First-principles data

formula & case & theory & remark & result \\
\hline
reduced-density amorphous InGaZnO$_{4}$ (ρ = 5.53 g cm⁻³) & O atom (bonded to 3 Ga; 2.73 Å from the defect) at an O vacancy holding one H (charge +1; as H on metal; the missing O was bonded to 1 In and 2 Ga; nearest metals Ga at 1.7 Å, In at 2.2 Å, Ga at 2.5 Å, Zn at 3.0 Å and Ga at 3.5 Å) & LAK on r²SCAN geometries & such values missed their lab check; a learned potential made the glass & quadrupole coupling C_Q of ¹⁷O 4.58 MHz \\
amorphous oxide with a metal composition of In:Ga:Zn = 2:1:1 & O atom (bonded to 3 In and 1 Ga; 3.88 Å from the defect) at interstitial H (charge +1; as a hydroxyl; nearest metals Ga at 2.5 Å, In at 2.6 Å, In at 2.6 Å, Zn at 2.8 Å and In at 2.9 Å) & r²SCAN & such values missed their lab check; a learned potential made the glass & quadrupole coupling C_Q of ¹⁷O 2.84 MHz; field-gradient asymmetry η 0.63 \\